crystal  case  theory  remark  result
amorphous InGaZnO_x (In/Ga/Zn molar ratio 2/1/2)  O atom (bonded to 2 In, 1 Ga and 1 Zn; 2.86 Å from the defect) at interstitial H (charge -1; as a hydroxyl; nearest metals Ga at 2.5 Å, Ga at 2.6 Å, Zn at 2.7 Å, Zn at 2.7 Å and Zn at 3.0 Å)  DFT-r2SCAN  such values missed their lab check; a learned potential made the glass; it may ionize in a larger cell; metals trap two of the electrons, and in HSE06 such forms are almost never as stable as charge +1; includes a lasting rearrangement of the glass  NQCC C_Q for ¹⁷O -1.76 MHz; electric-field-gradient (EFG) asymmetry η 0.30
amorphous InGaZnO_x (In/Ga/Zn molar ratio 2/2/1)  O atom (bonded to 1 In and 2 Ga at 1.86 to 2.07 Å), pristine, quenched model 4  HSE06 on r2SCAN geometries  such values missed their lab check; a learned potential made the glass  NQCC C_Q for ¹⁷O 3.94 MHz
amorphous-phase InGaZnO$_{4}$  O atom (of a hydroxyl; neighbours Zn at 2.04 Å (which has 4 O), In at 2.29 Å (6 O), In at 2.45 Å (6 O); H at 0.986 Å; 0.99 Å from the defect) at interstitial H (charge -1; as a hydroxyl; nearest metals Zn at 2.4 Å, Ga at 2.7 Å, In at 2.8 Å, In at 2.9 Å and Zn at 3.3 Å)  HSE06 on r2SCAN geometries  such values missed their lab check; a learned potential made the glass; metals trap two of the electrons, and in HSE06 such forms are almost never as stable as charge +1; includes a lasting rearrangement of the glass; the sign means little, as η is near 1  NQCC C_Q for ¹⁷O 4.62 MHz; electric-field-gradient (EFG) asymmetry η 0.92
amorphous In-Ga-Zn oxide (In:Ga:Zn = 2:3:1)  O atom (bonded to 3 In; 3.57 Å from the defect) at an O vacancy (charge 0; the missing O was bonded to 1 In and 2 Ga; nearest metals Ga at 1.5 Å, Ga at 1.5 Å, In at 2.3 Å, Ga at 2.7 Å and Ga at 3.5 Å)  HSE06 on r2SCAN geometries  such values missed their lab check; a learned potential made the glass  NQCC C_Q for ¹⁷O 3.63 MHz
amorphous InGaZnO_x (In/Ga/Zn molar ratio 1/2/1)  O atom (bonded to 2 In, 1 Ga and 1 Zn at 1.95 to 2.28 Å), pristine, quenched model 4  HSE06 on r2SCAN geometries  such values missed their lab check; a learned potential made the glass  NQCC C_Q for ¹⁷O 2.66 MHz
amorphous InGaZnO_x (In/Ga/Zn molar ratio 5/1/3)  O atom (bonded to 4 In at 2.10 to 2.28 Å), pristine, quenched model 3  HSE06 on r2SCAN geometries  such values missed their lab check; a learned potential made the glass  NQCC C_Q for ¹⁷O -2.97 MHz
In-Zn-O in the amorphous phase (In:Zn at. ratio 5:1)  O atom (bonded to 3 In and 1 Zn; 3.48 Å from the defect) at interstitial H (charge -1; as H on metal; nearest metals In at 1.9 Å, In at 1.9 Å, Zn at 2.8 Å, Zn at 2.9 Å and In at 3.1 Å)  LAK on r2SCAN geometries  such values missed their lab check; a learned potential made the glass; usually not the lowest form at this charge; includes a lasting rearrangement of the glass  NQCC C_Q for ¹⁷O -2.59 MHz
amorphous-phase In$_{2}$O$_{3}$  O atom (bonded to 4 In; 2.96 Å from the defect) at interstitial H (charge -1; as H on metal; nearest metals In at 1.7 Å, In at 2.0 Å, In at 3.0 Å, In at 3.1 Å and In at 3.1 Å)  HSE06 on r2SCAN geometries  such values missed their lab check; a learned potential made the glass; usually not the lowest form at this charge; includes a lasting rearrangement of the glass  NQCC C_Q for ¹⁷O -2.15 MHz